Calculations on Ag3Bi2 in C2/m (with the lattice vectors of Ag3In2) with WC yield a calculated band gap of 0.0 eV.